| crystal | symmetry | system | theory | remark | result |
|---|---|---|---|---|---|
| CsMgAgTe2 | Cmme | - | optPBE-vdW | - | bulk modulus 16 GPa |
| CdZn$_{3}$TeSe$_{3}$ | #6 | - | DFT-r2SCAN | - | volume 26 Å³ per atom |
| RuIr$_{7}$ | #225 | - | GFN1-xTB (tight binding) | - | lowest optical phonon at the zone centre (negative if imaginary) 87.10 cm⁻¹ |
| NaIrSe$_{2}$ | #160 | - | PET-OMat-S (machine-learned potential) | - | volume 21 Å³ per atom |
| Co2AlSi3 | Pn-3m | - | DFT (LDA) | - | density of states within about 0.4 eV of the Fermi level 0.506 states/eV per atom; energy of mixing from CoSi2 and CoAl2 in the Fm-3m structure -22.11 meV/atom |
| MgZr$_{3}$N | #221 | - | DFT (LDA) | - | Poisson's ratio (Hill average) 0.271; longitudinal speed of sound in a polycrystal 6.476 km/s; transverse speed of sound in a polycrystal 3.631 km/s; elastic Debye temperature 462.9 K |
| Ca$_{2}$SnTe$_{3}$ | #12 | - | optPBE-vdW | - | volume 33 Å³ per atom |
| α-Bi2SeO5 | Aem2 | +1.6% biaxial strain in the (100) plane, other dimensions held | rVV10 | without LO-TO splitting | highest zone-center phonon 739 cm⁻¹ |
| LaAgPdIn | #160 | - | mBEEF | - | density of states within about 0.2 eV of the Fermi level 0.724 states/eV per atom; mean Fermi velocity 4.049 10⁵ m/s |
| Hf2InN | P63/mmc | - | MACE-MPA-0 (machine-learned potential) | - | lowest optical phonon at the zone centre (negative if imaginary) 46.53 cm⁻¹ |
| ScZr$_{3}$N$_{4}$ | #221 | - | HISS | - | density of states within about 0.2 eV of the Fermi level 0.199 states/eV per atom |
| Mg$_{2}$Hg$_{2}$ZnS$_{5}$ | #160 | -2.25% biaxial strain in the (11-20) plane | DFT-r2SCAN | - | volume 23 Å³ per atom |